Computed values

According to rVV10, an atomically thin sheet of CaSn2S5 (space group Pmmn) (1-layer-thick film) has a cleavage energy Ecl of 0.3 J m⁻². According to HSE06+D3, a sheet of MgMn2O8 (space group P-3m1) (2 layers) has a cleavage energy Ecl of 0.2 J m⁻². According to r2SCAN+D3(BJ), an atomically thin sheet of RhTeCl (space group C2/m) (thickness of 2 layers) has a cleavage energy Ecl of 0.4 J m⁻². At the BEEF-vdW level, a sheet of RhPoBr (space group C2/m) (2 layers) shows a cleavage energy Ecl of 0.2 J m⁻². At the rVV10 level, an atomically thin sheet of MnS2O6F2 (space group P-3) (thickness of 2 layers) shows a cleavage energy Ecl of 0.2 J m⁻². According to HSE06+D3, an atomically thin sheet of BSe (space group Fmm2) (thickness of 4 layers) has a cleavage energy Ecl of 0.2 J m⁻². At the vdW-DF level, an atomically thin sheet of ScTaS4 (space group P2/m) (thickness of 3 layers) shows a cleavage energy Ecl of 0.3 J m⁻². According to r2SCAN+rVV10, a sheet of gamma-PdCl2 (space group P21/c) (4 layers) has a cleavage energy Ecl of 0.3 J m⁻². According to r2SCAN+D3(BJ), an atomically thin sheet of InClBr2 (space group P1) (thickness of 2 layers) has a cleavage energy Ecl of 0.2 J m⁻². According to HSE06+D3, an atomically thin sheet of Hf4S5SeTe2 (space group Pm) (thickness of 2 layers) has a cleavage energy Ecl of 0.2 J m⁻². According to HSE06+D3, an atomically thin sheet of PtSe2Br2 (space group C2/m) (1-layer-thick film) has a cleavage energy Ecl of 0.2 J m⁻². According to r2SCAN+D4, an atomically thin sheet of Bi2Sb3GaTe9 (space group Cm) (thickness of 2 layers) has a cleavage energy Ecl of 0.3 J m⁻².